Simulation summary

Calculations on the CrFeCoZn(1 1 0) surface (space group F-43m) (4.1 Å film) with DFT-PBEsol yield a surface energy of 2.00 J/m2.
Calculations on GeSiO4 (space group P2) with MACE-MPA-0+D3(BJ) (machine-learned potential) yield a volume of 13.2 Å³/atom.
Calculations on SiGe5C6 (space group P31m) with GLLB-SC yield a computed smallest direct gap of 1.208 eV.
In experiments on bulk MnSi (P213), the band gap is 0 eV (a metal, no gap). With DFT-PBE, we obtain for the B20 manganese monosilicide(0 0 1) surface (space group P213) (9.1 Å film) a computed band gap of 0.00 eV.